Zr2Cu3Si (R-3m) | PBEsol+SOC (remark: doubtful: a missing or small moment may come from starting with too little spin, or none) | density of electronic states g(E) within roughly 0.2 eV on either side of the Fermi level: 1.321 states/eV per atom | max. atomic spin moment ms: 0.000 μ_B
CrCu₂O₂ (No. 164) | HSE (remark: not the ground state) | density of electronic states g(E) within roughly 0.2 eV on either side of the Fermi level: 0.184 states/eV per atom | spin polarisation near the Fermi level: 57.32 % | max. atomic spin moment ms: 2.586 μ_B
InPd₂Sr (No. 194), +1% uniaxial deformation along [112̄0] | HSE | density of electronic states g(E) within roughly 0.2 eV on either side of the Fermi level: 0.380 states/eV per atom | total energy per atom referenced to zero strain: 0.935 meV atom⁻¹ | applied uniaxial stress (σ > 0 for tension): 1.233 GPa
Al₃Ba₂Si (No. 187), in the Ba₂Ga₃Si lattice | r2SCAN+SOC | density of electronic states g(E) within roughly 0.2 eV on either side of the Fermi level: 0.623 states/eV per atom
RuPdGe (No. 194) | vdW-DF3-opt1 | density of electronic states g(E) within roughly 0.2 eV on either side of the Fermi level: 0.773 states/eV per atom
PtTi₃B₄ (No. 47) | vdW-DF-cx | density of electronic states g(E) within roughly 0.2 eV on either side of the Fermi level: 0.339 states/eV per atom
GaNi₄Fe₃ (No. 123) | r²SCAN | density of electronic states g(E) within roughly 0.2 eV on either side of the Fermi level: 0.531 states/eV per atom | spin polarisation near the Fermi level: -49.37 % | max. atomic spin moment ms: 3.071 μ_B
MoTiTaP₃ (No. 146) | HSE | density of electronic states g(E) within roughly 0.2 eV on either side of the Fermi level: 0.109 states/eV per atom
B2 MnNi (No. 221), +1.5% uniaxial deformation along [001] | GGA-PBEsol | density of electronic states g(E) within roughly 0.2 eV on either side of the Fermi level: 0.776 states/eV per atom | average electron speed at the Fermi level: 3.270 10⁵ m/s | spin polarisation near the Fermi level: -63.37 % | max. atomic spin moment ms: 3.425 μ_B | total energy per atom referenced to zero strain: -0.120 meV atom⁻¹ | applied uniaxial stress (σ > 0 for tension): 0.251 GPa
Pt2Mo-type VNi2 (Immm), -2.4% biaxial strain in the (001) plane, other dimensions held | LDA | density of electronic states g(E) within roughly 0.2 eV on either side of the Fermi level: 0.782 states/eV per atom | average electron speed at the Fermi level: 3.735 10⁵ m/s
In₂AuBaGe (No. 107), in the BaAuAl₂Ge lattice | LDA | density of electronic states g(E) within roughly 0.2 eV on either side of the Fermi level: 0.288 states/eV per atom
delta′-Ti₂N | r²SCAN | density of electronic states g(E) within roughly 0.2 eV on either side of the Fermi level: 0.417 states/eV per atom
1T-NbTe₂, 0.5 GPa | r²SCAN | density of electronic states g(E) within roughly 0.2 eV on either side of the Fermi level: 0.621 states/eV per atom | average electron speed at the Fermi level: 4.619 10⁵ m/s
CdPtW (No. 129) | r²SCAN | density of electronic states g(E) within roughly 0.2 eV on either side of the Fermi level: 0.419 states/eV per atom
Ir₅Ta (No. 12) | optB86b-vdW | density of electronic states g(E) within roughly 0.2 eV on either side of the Fermi level: 0.873 states/eV per atom
Mg2ZnCu2O5 (Imm2) | PBEsol+U+SOC | density of electronic states g(E) within roughly 0.2 eV on either side of the Fermi level: 0.238 states/eV per atom | max. atomic spin moment ms: 0.580 μ_B | largest single-atom μ_orb (magnitude): 0.023 μ_B
HfAsBi (No. 129) | WC | density of electronic states g(E) within roughly 0.2 eV on either side of the Fermi level: 0.238 states/eV per atom
Nb3Au (Pm-3n), +0.5% biaxial strain in the (110) plane | vdW-DF3-opt2 | density of electronic states g(E) within roughly 0.2 eV on either side of the Fermi level: 1.428 states/eV per atom | total energy per atom referenced to zero strain: 0.687 meV atom⁻¹ | ⟨σ∥⟩ (tension positive): 1.298 GPa
ZnMg₆Si (No. 200) | LDA (remark: doubtful) | density of electronic states g(E) within roughly 0.2 eV on either side of the Fermi level: 0.298 states/eV per atom
Al₂Co₃V (No. 123), +2.4% uniaxial deformation along [001] | LDA (VWN) | density of electronic states g(E) within roughly 0.2 eV on either side of the Fermi level: 1.156 states/eV per atom | max. atomic spin moment ms: 0.000 μ_B
RhRuZr₄ (No. 123) | HSE12s | density of electronic states g(E) within roughly 0.2 eV on either side of the Fermi level: 0.594 states/eV per atom
Ru₄ZrMg (No. 216) | LAK | density of electronic states g(E) within roughly 0.2 eV on either side of the Fermi level: 0.993 states/eV per atom
V2CPb (P63/mmc), on the lattice of V2CSn | LAK | density of electronic states g(E) within roughly 0.2 eV on either side of the Fermi level: 0.572 states/eV per atom
LiPtTi₄ (No. 123), under biaxial strain of -2.4% in the (110) plane | SCAN+rVV10 | density of electronic states g(E) within roughly 0.2 eV on either side of the Fermi level: 0.541 states/eV per atom